Relaxed structures from a DFT study of these cases:
- WF6 adsorbed on a full inhibitor layer of bis(dimethylamino)dimethylsilane (bound by SiMe2(NMe2)2 → SiC4H12N* + C2H6N*; 1.3 per nm²) on bare W(110)
- the reaction [C2H6N]* + WF6 → F* + [C2H6N]WF5 at a full inhibitor layer of bis(dimethylamino)dimethylsilane (bound by SiMe2(NMe2)2 → SiC4H12N* + C2H6N*; 1.3 per nm²) on bare W(110)
- the reaction WF6 → WF5* + F* at a full inhibitor layer of bis(dimethylamino)dimethylsilane (bound by SiMe2(NMe2)2 → SiC4H12N* + C2H6N*; 1.3 per nm²) on bare W(110)
- WF6 adsorbed on a full inhibitor layer of bis(dimethylamino)dimethylsilane (bound by SiMe2(NMe2)2 → SiC4H12N* + C2H6N*; 1.3 per nm²), less one molecule per cell, on bare W(110)
- the reaction WF6 → WF5* + F* at a full inhibitor layer of bis(dimethylamino)dimethylsilane (bound by SiMe2(NMe2)2 → SiC4H12N* + C2H6N*; 1.3 per nm²), less one molecule per cell, on bare W(110)

They can include metastable forms and reference structures, such as a clean host or a free molecule. Learned potentials proposed many of the starting structures, and made any amorphous part.

A slab (C12F6H36N4Si2W85), relaxed in r2SCAN+rVV10 with the first 42 atoms held:
145
Lattice="12.9382 0 0 -5.9863 11.47 0 0 0 27.5" pbc="T T F"
W 3.862 0.273 6
W 11.586 0.819 6
W 6.373 1.365 6
W 1.159 1.912 6
W 8.883 2.458 6
W 3.669 3.004 6
W -1.545 3.55 6
W 6.179 4.096 6
W 0.965 4.643 6
W 8.69 5.189 6
W 3.476 5.735 6
W -1.738 6.281 6
W 5.986 6.827 6
W 0.772 7.374 6
W 8.497 7.92 6
W 3.283 8.466 6
W -1.931 9.012 6
W 5.793 9.558 6
W 0.579 10.104 6
W -4.635 10.651 6
W 3.09 11.197 6
W 0 0 8.235
W 7.724 0.546 8.235
W 2.51 1.092 8.235
W 10.235 1.639 8.235
W 5.021 2.185 8.235
W -0.193 2.731 8.235
W 7.531 3.277 8.235
W 2.317 3.823 8.235
W 10.042 4.37 8.235
W 4.828 4.916 8.235
W -0.386 5.462 8.235
W 7.338 6.008 8.235
W 2.124 6.554 8.235
W -3.09 7.101 8.235
W 4.635 7.647 8.235
W -0.579 8.193 8.235
W 7.145 8.739 8.235
W 1.931 9.285 8.235
W -3.283 9.832 8.235
W 4.441 10.378 8.235
W -0.772 10.924 8.235
W -1.561 3.562 10.436
W -4.633 10.666 10.438
W 3.875 0.293 10.47
W 11.583 0.814 10.473
W 6.377 1.359 10.494
W 1.171 1.932 10.476
W 8.877 2.458 10.5
W 3.659 3.006 10.454
W 6.174 4.072 10.486
W 0.955 4.639 10.475
W 8.677 5.196 10.49
W 3.472 5.72 10.483
W -1.746 6.286 10.493
W 5.99 6.827 10.464
W 0.783 7.377 10.457
W 8.5 7.919 10.462
W 3.294 8.47 10.492
W -1.918 9.016 10.477
W 5.79 9.547 10.476
W 0.589 10.107 10.484
W 3.095 11.189 10.47
W 0.015 0.013 12.594
W 2.477 1.113 12.6
W 10.271 1.625 12.592
W 4.828 4.881 12.58
W -0.39 5.456 12.578
W 7.348 6.065 12.604
W 2.104 6.576 12.621
W 7.171 8.752 12.586
W 1.943 9.226 12.638
W -3.289 9.875 12.569
W 7.799 0.541 12.749
W 5.01 2.219 12.728
W -0.19 2.73 12.661
W 2.291 3.855 12.746
W 10.063 4.392 12.727
W -3.058 7.14 12.715
W 4.671 7.599 12.704
W -0.605 8.219 12.695
W -0.746 10.932 12.683
W 7.528 3.178 12.777
W 4.496 10.361 12.751
N 8.538 4.234 14.36
N -1.983 7.9 14.472
H 10.701 4.038 14.614
H 6.952 5.676 14.597
H -2.748 9.953 14.57
F 4.361 1.735 14.688
H 5.116 6.747 14.683
F -0.632 11.063 14.729
H 2.152 6.324 14.844
Si 3.644 8.972 14.806
F 1.69 11.429 14.773
H 0.521 5.575 14.878
W 6.352 1.475 15.03
Si 0.819 2.844 15.041
N 2.117 4.194 15.011
H 6.556 9.067 14.984
C 9.692 3.776 15.114
C 7.868 5.291 15.121
H -1.335 5.999 15.106
N 4.85 10.339 15.053
H 2.252 0.692 15.207
C -2.567 9.04 15.192
H 6.901 10.799 15.168
H 9.69 2.702 15.265
C 1.532 5.5 15.275
H 8.539 6.109 15.394
C 4.599 7.432 15.402
C -1.598 6.962 15.539
C 6.213 9.996 15.459
H 9.444 0.369 15.621
H 11.143 0.876 15.552
H 4.074 4.733 15.597
H 1.246 9.204 15.617
F 5.975 3.225 15.72
H -3.508 8.754 15.674
C 10.46 0.063 15.826
C 1.668 1.356 15.856
H 3.669 3.066 15.912
C 3.272 4.065 15.917
H 3.897 6.794 15.932
H -1.875 9.439 15.942
F 7.936 1.939 16.006
H 7.406 4.846 16.008
H 9.771 4.293 16.074
H -0.751 7.357 16.114
H 5.384 7.74 16.096
C 2.233 9.108 16.069
H -2.43 6.797 16.239
H 0.87 0.747 16.289
H -0.765 4.352 16.396
H 1.478 5.716 16.353
C -0.269 3.389 16.511
H 6.28 9.872 16.55
H 2.322 1.655 16.681
H -1.041 2.639 16.701
H 2.245 8.211 16.692
H 2.373 9.983 16.708
F 5.747 0.874 16.772
H 2.977 4.331 16.94
H 4.573 11.34 16.903
H 0.359 3.438 17.408

A slab (C12F6H36N4Si2W85), relaxed in r2SCAN+rVV10 with the first 42 atoms held:
145
Lattice="12.9382 0 0 -5.9863 11.47 0 0 0 27.5" pbc="T T F"
W 3.862 0.273 6
W 11.586 0.819 6
W 6.373 1.365 6
W 1.159 1.912 6
W 8.883 2.458 6
W 3.669 3.004 6
W -1.545 3.55 6
W 6.179 4.096 6
W 0.965 4.643 6
W 8.69 5.189 6
W 3.476 5.735 6
W -1.738 6.281 6
W 5.986 6.827 6
W 0.772 7.374 6
W 8.497 7.92 6
W 3.283 8.466 6
W -1.931 9.012 6
W 5.793 9.558 6
W 0.579 10.104 6
W -4.635 10.651 6
W 3.09 11.197 6
W 0 0 8.235
W 7.724 0.546 8.235
W 2.51 1.092 8.235
W 10.235 1.639 8.235
W 5.021 2.185 8.235
W -0.193 2.731 8.235
W 7.531 3.277 8.235
W 2.317 3.823 8.235
W 10.042 4.37 8.235
W 4.828 4.916 8.235
W -0.386 5.462 8.235
W 7.338 6.008 8.235
W 2.124 6.554 8.235
W -3.09 7.101 8.235
W 4.635 7.647 8.235
W -0.579 8.193 8.235
W 7.145 8.739 8.235
W 1.931 9.285 8.235
W -3.283 9.832 8.235
W 4.441 10.378 8.235
W -0.772 10.924 8.235
W -1.566 3.559 10.438
W 0.801 7.361 10.433
W 3.307 8.467 10.447
W 3.853 0.267 10.482
W 11.573 0.814 10.485
W 6.371 1.359 10.478
W 1.158 1.921 10.47
W 8.874 2.443 10.465
W 3.665 2.991 10.48
W 6.183 4.102 10.47
W 0.96 4.622 10.477
W 8.693 5.212 10.505
W 3.471 5.71 10.472
W -1.729 6.297 10.477
W 6.001 6.842 10.469
W 8.497 7.923 10.512
W -1.931 9 10.465
W 5.794 9.564 10.492
W 0.572 10.101 10.462
W -4.661 10.667 10.457
W 3.081 11.19 10.477
W 0.042 0.041 12.645
W 2.499 1.1 12.637
W 10.249 1.646 12.598
W 5.003 2.239 12.635
W 10.085 4.362 12.581
W 4.793 4.911 12.589
W -0.395 5.428 12.582
W 2.144 6.592 12.582
W 4.644 7.633 12.607
W 1.982 9.286 12.612
W -3.303 9.869 12.632
W 7.725 0.587 12.705
W -0.187 2.683 12.676
W 7.454 3.285 12.652
W 7.381 6.017 12.733
W -0.493 8.124 12.665
W 7.094 8.688 12.663
W -0.74 10.846 12.665
W 2.242 3.887 12.796
W 4.38 10.374 12.767
W -3.049 7.15 12.871
F 3.863 1.557 14.257
F 7.017 10.171 14.269
N 7.446 4.54 14.429
H 7.521 1.487 14.607
W -1.87 9.113 14.676
H 5.351 4.626 14.781
H 9.548 4.624 14.785
F -3.466 10.283 14.821
F -0.783 10.847 14.799
H 0.43 5.608 14.947
F -0.182 8.06 14.868
Si 2.421 10.392 14.873
H 2.079 6.298 15.027
Si 0.703 2.812 15.086
N 1.997 4.172 15.076
N -2.99 7.382 15.097
N 4.263 10.411 15.059
C 7.767 0.663 15.338
H 10.533 1.027 15.291
C 8.614 4.307 15.281
C 6.291 4.467 15.326
H 4.24 8.303 15.305
H 8.153 8.491 15.343
C 1.42 5.483 15.392
H -1.421 6.007 15.388
H 8.701 3.255 15.566
H 5.801 9.081 15.645
H 3.705 3.112 15.748
C 4.724 9.181 15.747
H 11.894 0.028 15.796
C 10.807 0.091 15.785
H 6.208 3.486 15.814
H 6.83 0.501 15.869
H 2.516 1.159 15.852
H -1.411 3.983 15.887
C 8.727 7.731 15.862
H 0.911 0.506 15.98
H 8.497 1.129 16
C 3.119 3.984 16.016
H 3.749 4.876 15.991
C -2.157 6.532 15.986
H 8.1 6.845 15.981
C 1.492 1.422 16.096
H 6.349 5.246 16.099
H 8.548 4.896 16.201
C -0.632 3.365 16.322
H 2.035 8.387 16.37
C 1.818 9.453 16.4
H 1.309 5.625 16.476
H -2.775 5.806 16.507
H 0.742 9.58 16.508
F -1.761 9.32 16.634
H -1.099 2.452 16.701
H -1.656 7.147 16.737
H 10.444 0.11 16.822
H -3.927 8.118 16.847
H 4.465 9.219 16.811
H 2.74 3.866 17.038
H 1.454 1.7 17.155
H -0.197 3.882 17.185
H 2.302 9.889 17.282

A slab (C12F6H36N4Si2W85), relaxed in r2SCAN+rVV10 with the first 42 atoms held:
145
Lattice="12.9382 0 0 -5.9863 11.47 0 0 0 27.5" pbc="T T F"
W 3.862 0.273 6
W 11.586 0.819 6
W 6.373 1.365 6
W 1.159 1.912 6
W 8.883 2.458 6
W 3.669 3.004 6
W -1.545 3.55 6
W 6.179 4.096 6
W 0.965 4.643 6
W 8.69 5.189 6
W 3.476 5.735 6
W -1.738 6.281 6
W 5.986 6.827 6
W 0.772 7.374 6
W 8.497 7.92 6
W 3.283 8.466 6
W -1.931 9.012 6
W 5.793 9.558 6
W 0.579 10.104 6
W -4.635 10.651 6
W 3.09 11.197 6
W 0 0 8.235
W 7.724 0.546 8.235
W 2.51 1.092 8.235
W 10.235 1.639 8.235
W 5.021 2.185 8.235
W -0.193 2.731 8.235
W 7.531 3.277 8.235
W 2.317 3.823 8.235
W 10.042 4.37 8.235
W 4.828 4.916 8.235
W -0.386 5.462 8.235
W 7.338 6.008 8.235
W 2.124 6.554 8.235
W -3.09 7.101 8.235
W 4.635 7.647 8.235
W -0.579 8.193 8.235
W 7.145 8.739 8.235
W 1.931 9.285 8.235
W -3.283 9.832 8.235
W 4.441 10.378 8.235
W -0.772 10.924 8.235
W -1.557 3.57 10.413
W 3.871 0.29 10.462
W 11.579 0.801 10.487
W 6.385 1.389 10.499
W 1.171 1.927 10.471
W 8.876 2.445 10.484
W 3.662 2.995 10.471
W 6.173 4.082 10.482
W 0.958 4.636 10.47
W 8.673 5.185 10.487
W 3.47 5.714 10.48
W -1.732 6.299 10.483
W 5.989 6.827 10.459
W 0.785 7.381 10.461
W 8.489 7.911 10.466
W 3.293 8.483 10.491
W -1.929 9.004 10.471
W 5.78 9.546 10.493
W 0.579 10.11 10.47
W -4.636 10.656 10.453
W 3.085 11.19 10.509
W -0.762 10.908 12.544
W 2.516 1.11 12.645
W 10.302 1.714 12.567
W -0.193 2.699 12.626
W 10.094 4.378 12.583
W 4.811 4.864 12.575
W -0.364 5.448 12.586
W 7.37 6.049 12.611
W 2.084 6.556 12.605
W 7.158 8.761 12.615
W 1.913 9.213 12.642
W -3.305 9.833 12.563
W -5.98 11.465 12.611
W 5.046 2.2 12.735
W -3.063 7.105 12.723
W 4.661 7.601 12.659
W -0.609 8.204 12.737
W 7.681 0.555 12.755
W 2.296 3.863 12.806
W 7.503 3.245 12.853
W 4.523 10.326 12.87
F 9.545 0.539 14.057
N -1.951 7.83 14.487
H 4.975 6.598 14.559
H -2.735 9.847 14.618
H 2.973 0.452 14.654
H 9.85 4.788 14.737
H 7.888 6.012 14.714
F 7.198 0.232 14.782
F 5.013 1.593 14.77
Si 1.082 2.359 14.823
Si 3.447 8.785 14.796
N 7.948 3.894 14.919
H 6.452 8.709 14.962
H 9.873 3.013 15.121
N 2.099 3.902 15.066
H -1.293 5.913 15.058
H 0.263 4.897 15.197
H 6.304 5.195 15.168
C -2.454 8.98 15.249
N 4.78 10.005 15.198
C 2.232 0.926 15.34
C 9.36 3.95 15.299
C 7.377 5.186 15.297
H 1.657 5.968 15.315
C 4.342 7.18 15.278
W 6.854 2.128 15.429
C -1.558 6.861 15.522
H 6.83 10.373 15.469
H 3.879 2.936 15.598
C 1.27 4.984 15.603
H 3.578 6.486 15.61
C 6.115 9.552 15.586
H 1.6 0.103 15.678
H 3.911 4.667 15.835
C 3.289 3.777 15.91
H -3.328 8.702 15.851
H -1.676 9.394 15.906
H 10.893 0.485 16.03
H -0.707 7.237 16.103
H 5.014 7.401 16.112
H 1.508 8.048 16.108
H 1.53 9.812 16.107
H 3.312 11.229 16.139
H 2.858 1.255 16.174
H -2.389 6.674 16.216
C 2.157 8.923 16.175
C 4.372 11.02 16.191
H -0.896 3.059 16.266
H 7.601 5.442 16.341
F 8.45 1.846 16.36
C -0.034 2.398 16.361
F 5.968 3.425 16.449
H 9.484 4.221 16.356
H -0.401 1.39 16.551
H 6.135 9.219 16.633
H 1.214 4.928 16.698
F 6.14 0.977 16.804
H 3.007 3.645 16.963
H 2.658 8.914 17.15
H 0.552 2.703 17.235
H 4.601 10.646 17.195

A slab (C10FH30N3Si2W84), relaxed in r2SCAN+rVV10 with the first 42 atoms held:
130
Lattice="12.9382 0 0 -5.9863 11.47 0 0 0 27.5" pbc="T T F"
W 3.862 0.273 6
W 11.586 0.819 6
W 6.373 1.365 6
W 1.159 1.912 6
W 8.883 2.458 6
W 3.669 3.004 6
W -1.545 3.55 6
W 6.179 4.096 6
W 0.965 4.643 6
W 8.69 5.189 6
W 3.476 5.735 6
W -1.738 6.281 6
W 5.986 6.827 6
W 0.772 7.374 6
W 8.497 7.92 6
W 3.283 8.466 6
W -1.931 9.012 6
W 5.793 9.558 6
W 0.579 10.104 6
W -4.635 10.651 6
W 3.09 11.197 6
W 0 0 8.235
W 7.724 0.546 8.235
W 2.51 1.092 8.235
W 10.235 1.639 8.235
W 5.021 2.185 8.235
W -0.193 2.731 8.235
W 7.531 3.277 8.235
W 2.317 3.823 8.235
W 10.042 4.37 8.235
W 4.828 4.916 8.235
W -0.386 5.462 8.235
W 7.338 6.008 8.235
W 2.124 6.554 8.235
W -3.09 7.101 8.235
W 4.635 7.647 8.235
W -0.579 8.193 8.235
W 7.145 8.739 8.235
W 1.931 9.285 8.235
W -3.283 9.832 8.235
W 4.441 10.378 8.235
W -0.772 10.924 8.235
W 3.86 0.274 10.447
W -1.552 3.554 10.436
W 11.581 0.805 10.481
W 6.381 1.374 10.48
W 1.167 1.925 10.489
W 8.878 2.457 10.48
W 3.662 2.999 10.476
W 6.189 4.106 10.467
W 0.964 4.64 10.473
W 8.686 5.197 10.48
W 3.47 5.731 10.483
W -1.728 6.293 10.484
W 5.984 6.828 10.469
W 0.786 7.388 10.473
W 8.487 7.909 10.467
W 3.295 8.479 10.489
W -1.933 8.996 10.476
W 5.786 9.549 10.477
W 0.568 10.103 10.467
W -4.635 10.657 10.461
W 3.074 11.187 10.483
W 10.287 1.661 12.583
W 4.991 2.188 12.575
W 10.081 4.35 12.616
W 4.859 4.896 12.591
W -0.37 5.443 12.587
W 7.375 5.992 12.634
W 2.102 6.59 12.622
W 7.168 8.732 12.6
W -3.285 9.84 12.565
W -0.761 10.937 12.595
W -5.977 11.465 12.616
W 7.679 0.543 12.678
W 2.538 1.081 12.694
W -0.182 2.723 12.667
W 7.573 3.304 12.696
W -3.075 7.063 12.724
W 4.664 7.633 12.701
W -0.604 8.215 12.739
W 1.902 9.307 12.677
W 2.33 3.86 12.779
W 4.454 10.41 12.761
F 7.643 1.937 14.336
N -1.895 7.691 14.472
H -2.778 9.635 14.743
H 3.082 0.43 14.789
Si 1.313 2.422 14.815
H 5.158 6.958 14.779
Si 3.42 9.011 14.811
H -1.138 5.748 14.877
N 2.431 3.899 15.042
N 4.527 10.493 15.021
H 6.367 9.465 15.232
H 10.374 1.113 15.327
H 4.251 2.843 15.263
H 2.205 5.986 15.304
C -2.407 8.774 15.325
H 6.465 11.227 15.333
H 8.824 0.255 15.357
H 4.39 4.596 15.422
H 0.716 5.054 15.414
C -1.455 6.652 15.415
C 4.512 7.573 15.446
C 2.357 0.952 15.451
C 9.869 0.188 15.646
C 5.859 10.352 15.611
C 3.754 3.731 15.654
C 1.769 5.047 15.671
H 1.683 0.182 15.829
H -3.234 8.414 15.949
H -0.72 3.335 16.031
H 3.859 6.863 15.95
H -0.627 7.018 16.036
H -1.612 9.182 15.965
H -2.282 6.34 16.066
H 1.437 9.947 16.066
C 0.057 2.597 16.232
H 5.209 7.982 16.182
C 2.152 9.14 16.217
H 2.972 1.326 16.275
H 1.593 8.202 16.259
H -0.435 1.639 16.399
H 9.932 0.12 16.741
H 3.668 3.649 16.747
H 5.803 10.304 16.708
H 1.874 5.01 16.764
H 0.586 2.869 17.153
H 2.669 9.281 17.174

A molecule (C2F5H6NW), relaxed in r2SCAN+rVV10:
15
C2F5H6NW
C 1.676 0.218 0.202
N 0.256 0.284 -0.097
C -0.126 1.495 -0.804
H 2.252 0.246 -0.728
H 1.967 1.077 0.815
H 1.915 -0.697 0.738
H -1.193 1.5 -1.011
H 0.42 1.56 -1.75
H 0.124 2.372 -0.199
W -0.996 -1.1 0.388
F -2.215 -2.451 0.855
F 0.197 -2.415 -0.16
F -1.795 -1.016 -1.288
F -0.249 -1.239 2.084
F -2.233 0.166 0.955

A slab (C6F6H18N2SiW85), relaxed in r2SCAN+rVV10 with the first 42 atoms held:
118
Lattice="12.9382 0 0 -5.9863 11.47 0 0 0 25" pbc="T T F"
W 3.862 0.273 6
W 11.586 0.819 6
W 6.373 1.365 6
W 1.159 1.912 6
W 8.883 2.458 6
W 3.669 3.004 6
W -1.545 3.55 6
W 6.179 4.096 6
W 0.965 4.643 6
W 8.69 5.189 6
W 3.476 5.735 6
W -1.738 6.281 6
W 5.986 6.827 6
W 0.772 7.374 6
W 8.497 7.92 6
W 3.283 8.466 6
W -1.931 9.012 6
W 5.793 9.558 6
W 0.579 10.104 6
W -4.635 10.651 6
W 3.09 11.197 6
W 0 0 8.235
W 7.724 0.546 8.235
W 2.51 1.092 8.235
W 10.235 1.639 8.235
W 5.021 2.185 8.235
W -0.193 2.731 8.235
W 7.531 3.277 8.235
W 2.317 3.823 8.235
W 10.042 4.37 8.235
W 4.828 4.916 8.235
W -0.386 5.462 8.235
W 7.338 6.008 8.235
W 2.124 6.554 8.235
W -3.09 7.101 8.235
W 4.635 7.647 8.235
W -0.579 8.193 8.235
W 7.145 8.739 8.235
W 1.931 9.285 8.235
W -3.283 9.832 8.235
W 4.441 10.378 8.235
W -0.772 10.924 8.235
W 3.691 2.99 10.437
W 3.853 0.267 10.469
W 11.583 0.817 10.487
W 6.383 1.367 10.483
W 1.173 1.924 10.472
W 8.882 2.439 10.472
W -1.526 3.562 10.476
W 6.193 4.113 10.48
W 0.964 4.646 10.495
W 8.684 5.184 10.478
W 3.472 5.724 10.475
W -1.744 6.287 10.454
W 5.985 6.835 10.468
W 0.767 7.362 10.476
W 8.483 7.912 10.482
W 3.285 8.463 10.477
W -1.933 9.015 10.463
W 5.788 9.558 10.466
W 0.578 10.115 10.471
W -4.643 10.653 10.477
W 3.083 11.188 10.484
W 2.522 1.065 12.638
W 10.226 1.643 12.583
W 5.027 2.165 12.571
W 10.053 4.383 12.571
W 4.826 4.941 12.593
W -3.097 7.119 12.606
W 4.638 7.647 12.598
W -0.614 8.23 12.604
W 7.142 8.719 12.641
W 1.911 9.289 12.64
W -3.302 9.82 12.633
W -0.782 10.92 12.625
W -5.968 11.461 12.598
W -0.198 2.739 12.742
W 7.501 3.297 12.694
W 2.361 3.761 12.657
W -0.427 5.489 12.718
W 7.372 6.002 12.735
W 2.104 6.591 12.733
W 7.714 0.577 12.754
W 4.457 10.375 12.775
N 7.558 4.617 14.455
F 3.264 4.237 14.645
H 7.554 1.494 14.7
H 9.724 4.716 14.695
F -0.42 5.49 14.848
F 1.92 6.268 14.765
F -0.425 3.023 14.876
W 1.185 4.271 14.883
H 5.476 4.527 14.944
Si 2.538 10.448 14.853
N 4.375 10.554 15.03
H 10.515 1.209 15.119
C 8.78 4.653 15.276
C 7.803 0.655 15.41
C 6.453 4.538 15.433
H 4.529 8.47 15.411
H 12.016 0.338 15.45
C 10.932 0.316 15.602
F 1.758 2.613 15.603
H 6.039 9.383 15.589
C 4.96 9.41 15.764
H 6.864 0.444 15.923
H 8.85 3.759 15.906
H 8.803 5.545 15.913
H 6.52 3.62 16.029
H 8.506 1.125 16.103
H 6.482 5.4 16.109
H 2.209 8.243 16.054
H 0.822 9.316 16.182
C 1.913 9.281 16.194
H 10.725 0.379 16.678
F 1.448 4.844 16.71
H 4.766 9.505 16.839
H 2.257 9.623 17.176

A slab (C6F6H18N2SiW85), relaxed in r2SCAN+rVV10 with the first 42 atoms held:
118
Lattice="12.9382 0 0 -5.9863 11.47 0 0 0 25" pbc="T T F"
W 3.862 0.273 6
W 11.586 0.819 6
W 6.373 1.365 6
W 1.159 1.912 6
W 8.883 2.458 6
W 3.669 3.004 6
W -1.545 3.55 6
W 6.179 4.096 6
W 0.965 4.643 6
W 8.69 5.189 6
W 3.476 5.735 6
W -1.738 6.281 6
W 5.986 6.827 6
W 0.772 7.374 6
W 8.497 7.92 6
W 3.283 8.466 6
W -1.931 9.012 6
W 5.793 9.558 6
W 0.579 10.104 6
W -4.635 10.651 6
W 3.09 11.197 6
W 0 0 8.235
W 7.724 0.546 8.235
W 2.51 1.092 8.235
W 10.235 1.639 8.235
W 5.021 2.185 8.235
W -0.193 2.731 8.235
W 7.531 3.277 8.235
W 2.317 3.823 8.235
W 10.042 4.37 8.235
W 4.828 4.916 8.235
W -0.386 5.462 8.235
W 7.338 6.008 8.235
W 2.124 6.554 8.235
W -3.09 7.101 8.235
W 4.635 7.647 8.235
W -0.579 8.193 8.235
W 7.145 8.739 8.235
W 1.931 9.285 8.235
W -3.283 9.832 8.235
W 4.441 10.378 8.235
W -0.772 10.924 8.235
W 3.695 2.99 10.437
W 3.862 0.268 10.454
W 11.585 0.815 10.489
W 6.39 1.367 10.479
W 1.166 1.93 10.478
W 8.886 2.436 10.475
W -1.531 3.566 10.471
W 6.197 4.106 10.469
W 0.971 4.642 10.473
W 8.685 5.188 10.471
W 3.465 5.721 10.478
W -1.757 6.305 10.456
W 5.985 6.838 10.466
W 0.77 7.366 10.488
W 8.478 7.913 10.482
W 3.284 8.463 10.488
W -1.931 9.013 10.478
W 5.785 9.556 10.468
W 0.578 10.104 10.475
W -4.645 10.653 10.477
W 3.083 11.187 10.49
W 2.529 1.058 12.611
W 10.243 1.651 12.588
W 5.026 2.168 12.575
W 10.043 4.368 12.576
W 4.848 4.924 12.572
W -0.435 5.489 12.649
W -3.11 7.074 12.643
W 4.645 7.65 12.6
W 7.126 8.724 12.633
W 1.892 9.281 12.644
W -3.333 9.88 12.611
W -0.787 10.941 12.615
W -5.98 11.468 12.604
W 7.497 3.308 12.692
W 2.409 3.767 12.672
W 7.395 6.018 12.722
W 2.104 6.518 12.749
W -0.605 8.272 12.67
W 7.717 0.58 12.755
W -0.152 2.758 12.753
W 4.458 10.382 12.785
F -1.992 7.851 14.26
N 7.421 4.644 14.446
H 7.564 1.502 14.704
W 0.975 4.624 14.714
H 5.281 4.599 14.765
H 9.543 4.684 14.82
F -0.075 2.93 14.932
F 2.678 3.624 14.891
F -0.711 5.648 14.85
F 2.012 6.33 14.923
Si 2.538 10.445 14.855
N 4.376 10.557 15.038
H 10.516 1.21 15.138
C 6.237 4.598 15.322
C 7.798 0.655 15.406
C 8.579 4.691 15.358
H 4.535 8.471 15.404
H 12.013 0.334 15.473
C 10.928 0.315 15.62
H 6.041 9.387 15.597
C 4.961 9.409 15.767
H 6.855 0.443 15.911
H 6.218 3.679 15.921
H 8.573 3.824 16.031
H 6.218 5.466 15.991
H 8.579 5.61 15.955
H 8.499 1.111 16.11
H 2.263 8.284 16.14
H 0.83 9.301 16.193
C 1.921 9.313 16.23
F 0.975 4.636 16.65
H 10.716 0.371 16.696
H 4.761 9.496 16.841
H 2.228 9.711 17.203

A slab (C6F6H18N2SiW85), relaxed in r2SCAN+rVV10 with the first 42 atoms held:
118
Lattice="12.9382 0 0 -5.9863 11.47 0 0 0 25" pbc="T T F"
W 3.862 0.273 6
W 11.586 0.819 6
W 6.373 1.365 6
W 1.159 1.912 6
W 8.883 2.458 6
W 3.669 3.004 6
W -1.545 3.55 6
W 6.179 4.096 6
W 0.965 4.643 6
W 8.69 5.189 6
W 3.476 5.735 6
W -1.738 6.281 6
W 5.986 6.827 6
W 0.772 7.374 6
W 8.497 7.92 6
W 3.283 8.466 6
W -1.931 9.012 6
W 5.793 9.558 6
W 0.579 10.104 6
W -4.635 10.651 6
W 3.09 11.197 6
W 0 0 8.235
W 7.724 0.546 8.235
W 2.51 1.092 8.235
W 10.235 1.639 8.235
W 5.021 2.185 8.235
W -0.193 2.731 8.235
W 7.531 3.277 8.235
W 2.317 3.823 8.235
W 10.042 4.37 8.235
W 4.828 4.916 8.235
W -0.386 5.462 8.235
W 7.338 6.008 8.235
W 2.124 6.554 8.235
W -3.09 7.101 8.235
W 4.635 7.647 8.235
W -0.579 8.193 8.235
W 7.145 8.739 8.235
W 1.931 9.285 8.235
W -3.283 9.832 8.235
W 4.441 10.378 8.235
W -0.772 10.924 8.235
W 1.129 1.939 10.434
W 3.873 0.266 10.461
W 11.58 0.807 10.475
W 6.37 1.361 10.503
W 8.878 2.446 10.476
W 3.673 2.997 10.476
W -1.551 3.553 10.464
W 6.181 4.087 10.489
W 0.97 4.639 10.482
W 8.693 5.211 10.5
W 3.47 5.723 10.466
W -1.739 6.287 10.466
W 5.987 6.829 10.467
W 0.779 7.381 10.452
W 8.495 7.919 10.488
W 3.302 8.478 10.471
W -1.948 9.006 10.503
W 5.793 9.552 10.464
W 0.588 10.12 10.458
W -4.637 10.651 10.463
W 3.088 11.195 10.479
W 0.012 0.007 12.59
W 2.52 1.076 12.573
W 10.267 1.664 12.595
W 10.086 4.379 12.596
W 4.756 4.901 12.6
W -0.396 5.504 12.586
W 2.116 6.572 12.618
W 4.638 7.638 12.603
W -0.544 8.162 12.587
W 7.13 8.725 12.607
W 1.957 9.269 12.625
W 7.756 0.595 12.73
W 4.991 2.173 12.735
W -0.178 2.693 12.66
W 7.478 3.299 12.681
W 2.289 3.854 12.69
W 7.364 6.009 12.694
W -3.317 9.824 12.722
W -0.709 10.883 12.657
W 4.469 10.384 12.78
W -3.077 7.121 12.891
F 0.963 3.368 14.312
N 7.459 4.636 14.433
H 7.529 1.447 14.679
H 9.601 4.653 14.749
W 3.547 0.42 14.756
H 5.343 4.576 14.822
F -3.035 7.173 14.785
Si 2.579 10.423 14.843
F -0.753 10.813 14.799
F 4.802 1.927 15.037
F -3.224 10.093 14.976
N 4.417 10.509 15.04
H 10.601 1.15 15.205
C 8.643 4.611 15.305
H 4.552 8.411 15.343
C 7.86 0.638 15.391
C 6.309 4.614 15.354
H 12.073 0.234 15.535
H 6.068 9.304 15.561
C 10.985 0.236 15.668
C 4.988 9.333 15.732
F 2.273 1.205 15.871
H 8.655 3.692 15.902
H 6.96 0.423 15.968
H 8.59 1.149 16.02
H 6.328 3.723 15.993
H 6.309 5.512 15.983
H 8.675 5.483 15.966
H 2.291 8.245 16.081
H 0.857 9.268 16.156
C 1.948 9.272 16.201
H 10.761 0.257 16.743
H 4.79 9.391 16.809
H 2.252 9.642 17.187
